Calculated properties

parallel-aligned 2L GaSe under interlayer sliding from AbbA-BccB to AbbA-CaaC stacking, under a vertical pressure of 2 GPa, sites lettered from the bottom, anions in capitals / rev-vdW-DF2 (remark: the same calculation in r2SCAN+rVV10 missed its lab check; sensitive to the choice of valence shells) / width of a shear domain wall (Frenkel-Kontorova model): 2.83 nm
WSSe homobilayer with atomic sequence S-W-Se-Se-W-S from the bottom, on the sliding pathway from AbA BcB to AbA CaC, under a vertical pressure of 8 GPa, sites lettered from the bottom, anions in capitals / r2SCAN+rVV10 (remark: this method missed its lab check) / width of a shear domain wall (Frenkel-Kontorova model): 2.28 nm
an antiparallel bilayer of CdI2-type PbCl2 sliding from AbC AcB to AbC BaC stacking, sites lettered from the bottom, anions in capitals / LDA (remark: the same calculation in r2SCAN+rVV10 missed its lab check) / width of a shear domain wall (Frenkel-Kontorova model): 1.77 nm
antiparallel bilayer GeI2 sliding from AbC AcB to AbC BaC stacking, sites lettered from the bottom, anions in capitals / optB86b-vdW (remark: the same calculation in r2SCAN+rVV10 missed its lab check; sensitive to the choice of valence shells) / width of a shear domain wall (Frenkel-Kontorova model): 2.88 nm